Computed values

[DFT-PBEsol] interstitial C at the asymmetric 48.9° grain boundary (1 -4 0)/(-10 -2 7) (Σ51) in bcc Mo, site ranked 77 of 123 from the most stable by a learned potential, 0.81 solute atoms per nm² (remark: not checked against measurements): segregation energy, E_seg = E(segregated) − E(most stable site in bulk Mo) = -0.71 eV